Computed values

Task: estimate the DFT-r2SCAN result for Rb2Ca2O3 [P21/c].
Answer: density of states effective mass for electrons 0.41 m0, effective DOS N<sub>c</sub> (T = 300 K) 6.7e+18 cm^-3, energy offset of the second conduction band from the first 1.78 eV, effective hole mass 8.0 m0, valence band DOS mass 15 m0 and valence band effective density of states N<sub>v</sub> at 300 K 1.5e+21 cm^-3

Task: estimate the DFT-r2SCAN result for Li<sub>2</sub>AgF<sub>4</sub> [C2/c, no. 15].
Answer: density of states effective mass for electrons 32 m0, effective DOS N<sub>c</sub> (T = 300 K) 4.5e+21 cm^-3, energy separation to the next conduction band of the same spin 0.00 eV, valence band DOS mass 24 m0, valence band effective density of states N<sub>v</sub> at 300 K 2.9e+21 cm^-3 and energy separation to the next valence band of the same spin 0.00 eV

Q: What does r2SCAN+rVV10 give for K<sub>3</sub>SmTm<sub>2</sub>S<sub>6</sub> [C2/m, no. 12]?
A: The density of states effective mass for electrons is 1.4 m0, the effective DOS N<sub>c</sub> (T = 300 K) is 4.1e+19 cm^-3, the energy offset of the second conduction band from the first is 0.47 eV, the effective hole mass is 0.87 m0, the valence band DOS mass is 1.6 m0 and the valence band effective density of states N<sub>v</sub> at 300 K is 5.3e+19 cm^-3.

Task: estimate the DFT-r2SCAN result for BaWO2F4 [P2/c].
Answer: density of states effective mass for electrons 11 m0, effective DOS N<sub>c</sub> (T = 300 K) 9.5e+20 cm^-3, energy offset of the second conduction band from the first 0.00 eV, effective hole mass 33 m0, valence band DOS mass 13 m0 and valence band effective density of states N<sub>v</sub> at 300 K 1.2e+21 cm^-3

Q: What does r2SCAN+rVV10 give for Cd<sub>2</sub>Zn<sub>2</sub>TeSe<sub>3</sub> [C2, no. 5]?
A: The density of states effective mass for electrons is 0.11 m0, the effective DOS N<sub>c</sub> (T = 300 K) is 8.9e+17 cm^-3, the energy offset of the second conduction band from the first is 1.73 eV, the effective hole mass is 0.60 m0, the valence band DOS mass is 0.92 m0 and the valence band effective density of states N<sub>v</sub> at 300 K is 2.2e+19 cm^-3.

Q: What does DFT-r2SCAN give for Sc<sub>2</sub>Se<sub>2</sub>S [C2/m, no. 12]?
A: The density of states effective mass for electrons is 1.3 m0, the effective DOS N<sub>c</sub> (T = 300 K) is 3.9e+19 cm^-3, the energy offset of the second conduction band from the first is 0.10 eV, the effective hole mass is 0.54 m0, the valence band DOS mass is 0.57 m0 and the valence band effective density of states N<sub>v</sub> at 300 K is 1.1e+19 cm^-3.

Q: What does r2SCAN+rVV10 give for YCuTe<sub>2</sub> [P-42<sub>1</sub>m, no. 113]?
A: The density of states effective mass for electrons is 0.71 m0, the effective DOS N<sub>c</sub> (T = 300 K) is 1.5e+19 cm^-3, the energy offset of the second conduction band from the first is 0.04 eV, the effective hole mass is 0.53 m0, the valence band DOS mass is 0.85 m0 and the valence band effective density of states N<sub>v</sub> at 300 K is 2e+19 cm^-3.

Q: What does r2SCAN+rVV10 give for NaGdBr<sub>4</sub> [P-1, no. 2]?
A: The density of states effective mass for electrons is 40 m0, the effective DOS N<sub>c</sub> (T = 300 K) is 6.4e+21 cm^-3, the energy separation to the next conduction band of the same spin is 0.00 eV, the spin splitting between the conduction band edges is 0.74 eV, the effective hole mass is 2.3 m0 and the valence band DOS mass is 2.0 m0.

Task: estimate the r2SCAN+U result for MgCrP<sub>4</sub>O<sub>12</sub> [C2/c, no. 15].
Answer: density of states effective mass for electrons 2.2 m0, effective DOS N<sub>c</sub> (T = 300 K) 8.2e+19 cm^-3, energy separation to the next conduction band of the same spin 0.40 eV, spin splitting between the conduction band edges 1.27 eV, effective hole mass 26 m0 and valence band DOS mass 9.3 m0

Q: What does r2SCAN+rVV10 give for C<sub>26</sub>H<sub>34</sub>Cl<sub>2</sub>N<sub>6</sub>O<sub>4</sub> [P-1, no. 2]?
A: The density of states effective mass for electrons is 15 m0, the effective DOS N<sub>c</sub> (T = 300 K) is 1.5e+21 cm^-3, the energy offset of the second conduction band from the first is 0.00 eV, the effective hole mass is 9.8 m0, the valence band DOS mass is 8.6 m0 and the valence band effective density of states N<sub>v</sub> at 300 K is 6.3e+20 cm^-3.

Task: estimate the r2SCAN+rVV10 result for CuAl<sub>5</sub>Te<sub>8</sub> [F-43m, no. 216].
Answer: density of states effective mass for electrons 0.58 m0, effective DOS N<sub>c</sub> (T = 300 K) 1.1e+19 cm^-3, energy offset of the second conduction band from the first 0.05 eV, effective hole mass 0.52 m0, valence band DOS mass 3.5 m0 and valence band effective density of states N<sub>v</sub> at 300 K 1.6e+20 cm^-3

Task: estimate the r2SCAN+rVV10 result for C28H30N4NiO8 [P-1].
Answer: density of states effective mass for electrons 6.2 m0, effective DOS N<sub>c</sub> (T = 300 K) 3.9e+20 cm^-3, energy separation to the next conduction band of the same spin 0.21 eV, spin splitting between the conduction band edges 0.00 eV, effective hole mass 44 m0 and valence band DOS mass 9.4 m0

Task: estimate the DFT-r2SCAN result for double perovskite LiLa<sub>2</sub>ReO<sub>6</sub>.
Answer: density of states effective mass for electrons 6.5 m0, effective DOS N<sub>c</sub> (T = 300 K) 4.1e+20 cm^-3, energy separation to the next conduction band of the same spin 0.00 eV, effective hole mass 13 m0, valence band DOS mass 9.7 m0 and valence band effective density of states N<sub>v</sub> at 300 K 7.6e+20 cm^-3

Q: What does r2SCAN+U give for BeCoSi<sub>2</sub>O<sub>6</sub> [Ibam, no. 72]?
A: The density of states effective mass for electrons is 18 m0, the effective DOS N<sub>c</sub> (T = 300 K) is 1.9e+21 cm^-3, the energy separation to the next conduction band of the same spin is 0.43 eV, the effective hole mass is 7.5 m0, the valence band DOS mass is 14 m0 and the valence band effective density of states N<sub>v</sub> at 300 K is 1.3e+21 cm^-3.

Q: What does r2SCAN+rVV10 give for Rb2BaCaCl6 [P21/c]?
A: The density of states effective mass for electrons is 0.43 m0, the effective DOS N<sub>c</sub> (T = 300 K) is 7.1e+18 cm^-3, the energy offset of the second conduction band from the first is 0.42 eV, the effective hole mass is 9.5 m0, the valence band DOS mass is 13 m0 and the valence band effective density of states N<sub>v</sub> at 300 K is 1.2e+21 cm^-3.

Q: What does DFT-r2SCAN give for Na3Tl3SnO8 [R-3m]?
A: The density of states effective mass for electrons is 0.30 m0, the effective DOS N<sub>c</sub> (T = 300 K) is 4.1e+18 cm^-3, the energy offset of the second conduction band from the first is 2.51 eV, the effective hole mass is 2.9 m0, the valence band DOS mass is 7.5 m0 and the valence band effective density of states N<sub>v</sub> at 300 K is 5.1e+20 cm^-3.

Q: What does DFT-r2SCAN give for AcIO<sub>5</sub> [C2/c, no. 15]?
A: The density of states effective mass for electrons is 0.58 m0, the effective DOS N<sub>c</sub> (T = 300 K) is 1.1e+19 cm^-3, the energy offset of the second conduction band from the first is 1.76 eV, the effective hole mass is 4.8 m0, the valence band DOS mass is 4.9 m0 and the valence band effective density of states N<sub>v</sub> at 300 K is 2.7e+20 cm^-3.

Task: estimate the DFT-r2SCAN result for RbZnInO<sub>3</sub> [P2<sub>1</sub>/m, no. 11].
Answer: density of states effective mass for electrons 0.36 m0, effective DOS N<sub>c</sub> (T = 300 K) 5.4e+18 cm^-3, energy offset of the second conduction band from the first 2.01 eV, effective hole mass 1.9 m0, valence band DOS mass 6.2 m0 and valence band effective density of states N<sub>v</sub> at 300 K 3.9e+20 cm^-3

Q: What does r2SCAN+U give for SrCr2O4 [Pnma]?
A: The density of states effective mass for electrons is 2.5 m0, the effective DOS N<sub>c</sub> (T = 300 K) is 9.9e+19 cm^-3, the energy separation to the next conduction band of the same spin is 0.16 eV, the effective hole mass is 6.3 m0, the valence band DOS mass is 6.2 m0 and the valence band effective density of states N<sub>v</sub> at 300 K is 3.8e+20 cm^-3.

Q: What does DFT-r2SCAN give for Na<sub>2</sub>SmSbS<sub>4</sub> [P2/m, no. 10]?
A: The density of states effective mass for electrons is 0.73 m0, the effective DOS N<sub>c</sub> (T = 300 K) is 1.6e+19 cm^-3, the energy offset of the second conduction band from the first is 0.54 eV, the effective hole mass is 0.54 m0, the valence band DOS mass is 0.74 m0 and the valence band effective density of states N<sub>v</sub> at 300 K is 1.6e+19 cm^-3.

Task: estimate the r2SCAN+rVV10 result for C<sub>8</sub>H<sub>24</sub>AlGe<sub>2</sub>P [P-1, no. 2].
Answer: density of states effective mass for electrons 4.4 m0, effective DOS N<sub>c</sub> (T = 300 K) 2.3e+20 cm^-3, energy offset of the second conduction band from the first 0.35 eV, effective hole mass 7.2 m0, valence band DOS mass 6.4 m0 and valence band effective density of states N<sub>v</sub> at 300 K 4e+20 cm^-3

Q: What does r2SCAN+rVV10 give for C<sub>8</sub>H<sub>3</sub>BrS<sub>3</sub> [P2<sub>1</sub>/c, no. 14]?
A: The density of states effective mass for electrons is 5.2 m0, the effective DOS N<sub>c</sub> (T = 300 K) is 3e+20 cm^-3, the energy offset of the second conduction band from the first is 0.00 eV, the effective hole mass is 6.4 m0, the valence band DOS mass is 6.8 m0 and the valence band effective density of states N<sub>v</sub> at 300 K is 4.4e+20 cm^-3.

Q: What does DFT-r2SCAN give for BaAg<sub>2</sub>GeS<sub>4</sub> [I222, no. 23]?
A: The density of states effective mass for electrons is 0.31 m0, the effective DOS N<sub>c</sub> (T = 300 K) is 4.4e+18 cm^-3, the energy offset of the second conduction band from the first is 1.50 eV, the effective hole mass is 0.50 m0, the valence band DOS mass is 0.50 m0 and the valence band effective density of states N<sub>v</sub> at 300 K is 8.8e+18 cm^-3.

Task: estimate the DFT-r2SCAN result for GaP<sub>3</sub>O<sub>9</sub> (gallium metaphosphate) [P2<sub>1</sub>/c, no. 14].
Answer: density of states effective mass for electrons 0.56 m0, effective DOS N<sub>c</sub> (T = 300 K) 1e+19 cm^-3, energy offset of the second conduction band from the first 0.40 eV, effective hole mass 8.2 m0, valence band DOS mass 8.7 m0 and valence band effective density of states N<sub>v</sub> at 300 K 6.4e+20 cm^-3

Task: estimate the DFT-r2SCAN result for ZnAlPS [R3m, no. 160].
Answer: density of states effective mass for electrons 0.88 m0, effective DOS N<sub>c</sub> (T = 300 K) 2.1e+19 cm^-3, energy offset of the second conduction band from the first 0.75 eV, effective hole mass 0.60 m0, valence band DOS mass 1.5 m0 and valence band effective density of states N<sub>v</sub> at 300 K 4.4e+19 cm^-3

Q: What does DFT-r2SCAN give for AuPO4 [I-4]?
A: The density of states effective mass for electrons is 3.8 m0, the effective DOS N<sub>c</sub> (T = 300 K) is 1.8e+20 cm^-3, the energy offset of the second conduction band from the first is 3.01 eV, the effective hole mass is 4.4 m0, the valence band DOS mass is 13 m0 and the valence band effective density of states N<sub>v</sub> at 300 K is 1.1e+21 cm^-3.

Task: estimate the r2SCAN+rVV10 result for C<sub>28</sub>H<sub>32</sub>B<sub>2</sub>N<sub>8</sub>O<sub>2</sub>S<sub>4</sub>U [P-1, no. 2].
Answer: density of states effective mass for electrons 24 m0, effective DOS N<sub>c</sub> (T = 300 K) 3e+21 cm^-3, energy offset of the second conduction band from the first 0.03 eV, effective hole mass 3.1 m0, valence band DOS mass 4.9 m0 and valence band effective density of states N<sub>v</sub> at 300 K 2.7e+20 cm^-3

Q: What does DFT-r2SCAN give for CdSbO<sub>2</sub>Cl [P2<sub>1</sub>/m, no. 11]?
A: The density of states effective mass for electrons is 0.76 m0, the effective DOS N<sub>c</sub> (T = 300 K) is 1.7e+19 cm^-3, the energy offset of the second conduction band from the first is 1.16 eV, the effective hole mass is 1.6 m0, the valence band DOS mass is 2.3 m0 and the valence band effective density of states N<sub>v</sub> at 300 K is 8.6e+19 cm^-3.

Q: What does DFT-r2SCAN give for Sr<sub>3</sub>CaCu<sub>2</sub>O<sub>6</sub> [Cm, no. 8]?
A: The density of states effective mass for electrons is 5.3 m0, the effective DOS N<sub>c</sub> (T = 300 K) is 3e+20 cm^-3, the energy separation to the next conduction band of the same spin is 0.11 eV, the effective hole mass is 0.82 m0, the valence band DOS mass is 4.6 m0 and the valence band effective density of states N<sub>v</sub> at 300 K is 2.5e+20 cm^-3.

Task: estimate the DFT-r2SCAN result for GdTmAg<sub>2</sub>O<sub>4</sub> [P-3m1, no. 164].
Answer: density of states effective mass for electrons 0.65 m0, effective DOS N<sub>c</sub> (T = 300 K) 1.3e+19 cm^-3, energy separation to the next conduction band of the same spin 0.75 eV, effective hole mass 2.6 m0, valence band DOS mass 12 m0 and valence band effective density of states N<sub>v</sub> at 300 K 1e+21 cm^-3

Q: What does r2SCAN+rVV10 give for CsMgInAs<sub>2</sub> [C2/m, no. 12]?
A: The density of states effective mass for electrons is 0.20 m0, the effective DOS N<sub>c</sub> (T = 300 K) is 2.3e+18 cm^-3, the energy offset of the second conduction band from the first is 0.93 eV, the effective hole mass is 1.0 m0, the valence band DOS mass is 3.1 m0 and the valence band effective density of states N<sub>v</sub> at 300 K is 1.4e+20 cm^-3.

Q: What does DFT-r2SCAN give for CuAsO2 [C2]?
A: The density of states effective mass for electrons is 3.7 m0, the effective DOS N<sub>c</sub> (T = 300 K) is 1.8e+20 cm^-3, the energy offset of the second conduction band from the first is 0.11 eV, the effective hole mass is 1.2 m0, the valence band DOS mass is 2.2 m0 and the valence band effective density of states N<sub>v</sub> at 300 K is 8.4e+19 cm^-3.